DFT results

With r2SCAN+D3(BJ)-ATM+SOC, we obtain for Ga$_2$InN$_{12}$Sc$_8$Y (space group C2/m, No. 12) (remark: doubtful: it includes the strain energy of another functional's geometry) a ΔH$_{mix}$ relative to YSc$_4$GaN$_6$ (Cmmm) and InSc$_4$GaN$_6$ (Cmmm) of -7.475 meV/atom.